Compound, System, Theory, Remark, Result
amorphous indium gallium zinc oxide with an atomic ratio of In:Ga:Zn = 2:1:3, "Zn atom (bonded to 3 O; to 4 O without the defect; 2.43 Å from the defect) at interstitial H (charge -1; as a hydroxyl; nearest metals Zn at 2.1 Å, Zn at 2.3 Å, Zn at 2.4 Å, In at 2.5 Å and In at 2.7 Å)", r2SCAN, "such values missed their lab check; a learned potential made the glass; the structure isn't a minimum in HSE06; metals trap two of the electrons, and in HSE06 such forms are almost never as stable as charge +1; includes a lasting rearrangement of the glass", ⁶⁷Zn NMR quadrupolar coupling parameter C_Q -14.2 MHz; quadrupolar asymmetry 0.51
amorphous Ga-Zn-O with Ga:Zn = 1:2, "Zn atom (bonded to 4 O; 3.92 Å from the defect) at interstitial H (charge -1; as H on metal; nearest metals Zn at 1.6 Å, Zn at 1.7 Å, Zn at 2.9 Å, Zn at 3.1 Å and Ga at 3.2 Å)", r2SCAN, such values missed their lab check; a learned potential made the glass; usually not the lowest form at this charge, ⁶⁷Zn NMR quadrupolar coupling parameter C_Q 19.3 MHz; quadrupolar asymmetry 0.80
amorphous Ga-Zn-O with Ga:Zn = 1:1, "Zn atom (bonded to 4 O at 1.94 to 2.17 Å), defect-free, quenched sample 8", r2SCAN, such values missed their lab check; a learned potential made the glass, ⁶⁷Zn NMR quadrupolar coupling parameter C_Q 22.1 MHz; quadrupolar asymmetry 0.31
amorphous indium gallium zinc oxide with an atomic ratio of In:Ga:Zn = 1:3:2, "Zn atom (bonded to 4 O; 3.08 Å from the defect) at interstitial H (charge +1; as a hydroxyl; nearest metals Ga at 2.4 Å, Zn at 2.6 Å, Ga at 2.7 Å, Ga at 2.9 Å and Zn at 3.0 Å)", r2SCAN, "such values missed their lab check; a learned potential made the glass; the sign means little, as η is near 1", ⁶⁷Zn NMR quadrupolar coupling parameter C_Q -8.1 MHz; quadrupolar asymmetry 0.98
amorphous In-Zn oxide (In:Zn = 1:2), "Zn atom (bonded to 4 O at 1.92 to 2.08 Å) (the lower in coupling of 2 such), defect-free, quenched sample 3", r2SCAN, such values missed their lab check; a learned potential made the glass, ⁶⁷Zn NMR quadrupolar coupling parameter C_Q 23.9 MHz; quadrupolar asymmetry 0.47
amorphous Ga-Zn oxide (Ga:Zn = 1:5), "Zn atom (bonded to 4 O; 2.40 Å from the defect) at interstitial H (charge -1; as a hydroxyl; nearest metals Zn at 2.3 Å, Zn at 2.3 Å, Ga at 2.4 Å, Zn at 2.4 Å and Zn at 2.6 Å)", LAK on r2SCAN geometries, "such values missed their lab check; a learned potential made the glass; it may ionize in a larger cell; metals trap two of the electrons, and in HSE06 such forms are almost never as stable as charge +1", ⁶⁷Zn NMR quadrupolar coupling parameter C_Q 15.6 MHz
amorphous In-Ga-Zn oxide (In:Ga:Zn = 1:1:2), "Zn atom (bonded to 4 O at 1.88 to 2.39 Å), defect-free, quenched sample 7", HSE06 on r2SCAN geometries, such values missed their lab check; a learned potential made the glass, ⁶⁷Zn NMR quadrupolar coupling parameter C_Q 55.3 MHz
amorphous In-Zn-O with In:Zn = 1:3, "Zn atom (bonded to 4 O; 3.82 Å from the defect) at an O vacancy holding one H (charge +1; as H on metal; the missing O was bonded to 1 In and 3 Zn; nearest metals Zn at 1.8 Å, In at 2.1 Å, Zn at 2.5 Å, Zn at 2.6 Å and Zn at 2.9 Å)", r2SCAN, "such values missed their lab check; a learned potential made the glass; the sign means little, as η is near 1", ⁶⁷Zn NMR quadrupolar coupling parameter C_Q -15.2 MHz; quadrupolar asymmetry 0.94
amorphous In-Zn oxide (In:Zn = 1:5), "Zn atom (bonded to 4 O; 3.21 Å from the defect) at an O vacancy (charge +2; the missing O was bonded to 4 Zn; nearest metals Zn at 2.1 Å, Zn at 2.4 Å, Zn at 2.5 Å, Zn at 3.1 Å and Zn at 3.2 Å)", LAK on r2SCAN geometries, such values missed their lab check; a learned potential made the glass; includes a lasting rearrangement of the glass, ⁶⁷Zn NMR quadrupolar coupling parameter C_Q 24.7 MHz
amorphous indium gallium zinc oxide with an atomic ratio of In:Ga:Zn = 1:3:6, "Zn atom (bonded to 4 O at 1.94 to 2.10 Å), defect-free, quenched sample 6", r2SCAN, "such values missed their lab check; a learned potential made the glass; the sign means little, as η is near 1", ⁶⁷Zn NMR quadrupolar coupling parameter C_Q -14.6 MHz; quadrupolar asymmetry 0.94
amorphous Ga-Zn-O with Ga:Zn = 2:1, "Zn atom (bonded to 5 O; to 3 O without the defect; 2.54 Å from the defect) at an O vacancy (charge +2; the missing O was bonded to 2 Ga and 1 Zn; nearest metals Ga at 1.9 Å, Ga at 2.2 Å, Zn at 2.5 Å, Ga at 3.4 Å and Ga at 3.5 Å)", r2SCAN, such values missed their lab check; a learned potential made the glass, ⁶⁷Zn NMR quadrupolar coupling parameter C_Q 19.2 MHz; quadrupolar asymmetry 0.12
amorphous Ga-Zn-O with Ga:Zn = 5:1, "Zn atom (bonded to 4 O; 3.76 Å from the defect) at an O vacancy with one H 2.1 Å away (charge -1; as H on metal; the missing O was bonded to 3 Ga; the metals nearest to the vacant site are Ga at 1.5 Å, Ga at 1.7 Å, Ga at 2.5 Å, Ga at 3.5 Å and Zn at 3.5 Å)", r2SCAN, such values missed their lab check; a learned potential made the glass; metals trap two of the electrons, ⁶⁷Zn NMR quadrupolar coupling parameter C_Q 28.3 MHz; quadrupolar asymmetry 0.66
amorphous In-Ga-Zn oxide (In:Ga:Zn = 2:1:1), "Zn atom (bonded to 5 O; to 4 O without the defect; 3.54 Å from the defect) at an O vacancy with one H 2.6 Å away (charge -1; as H on metal; the missing O was bonded to 2 In and 2 Zn; the metals nearest to the vacant site are Zn at 1.6 Å, In at 1.9 Å, In at 2.1 Å, Zn at 2.5 Å and Zn at 3.5 Å)", r2SCAN, "such values missed their lab check; a learned potential made the glass; metals trap two of the electrons, and in HSE06 such forms are almost never as stable as charge +1", ⁶⁷Zn NMR quadrupolar coupling parameter C_Q 13.0 MHz; quadrupolar asymmetry 0.65
amorphous indium gallium zinc oxide with an atomic ratio of In:Ga:Zn = 1:1:4, "Zn atom (bonded to 3 O at 1.83 to 1.96 Å), defect-free, quenched sample 5", r2SCAN, such values missed their lab check; a learned potential made the glass, ⁶⁷Zn NMR quadrupolar coupling parameter C_Q 56.5 MHz; quadrupolar asymmetry 0.49
amorphous In-Zn-O with In:Zn = 1:1, "Zn atom (bonded to 4 O at 1.99 to 2.06 Å), defect-free, quenched sample 6", r2SCAN, such values missed their lab check; a learned potential made the glass, ⁶⁷Zn NMR quadrupolar coupling parameter C_Q 34.4 MHz; quadrupolar asymmetry 0.21
amorphous indium gallium zinc oxide with an atomic ratio of In:Ga:Zn = 2:3:1, "Zn atom (bonded to 5 O at 2.03 to 2.12 Å), defect-free, quenched sample 3", HSE06 on r2SCAN geometries, such values missed their lab check; a learned potential made the glass, ⁶⁷Zn NMR quadrupolar coupling parameter C_Q 18.9 MHz